DFT results

We ran r2SCAN+rVV10 on O at the S site of a free-standing 2H-phase Janus WSSe monolayer and found that its stable charge state at midgap Fermi level is 0.00 e.
We ran rev-vdW-DF2 on yttrium adatom on free-standing single-layer 1T-SnS₂ (remark: a further charge may be stable) and found that its stable charge state at midgap Fermi level is 1 e.
We ran HSE06 on substitutional I on the P site in freestanding single-layer black phosphorus and found that its stable charge state at midgap Fermi level is 0.00 e and its lone stable charge state is 0.00 e.
When the V-on-W substitutional defect in freestanding 1L-WS₂ (2H, biaxial strain ε = +2%) is calculated with r2SCAN+rVV10, the stable charge state at midgap Fermi level is -1 e.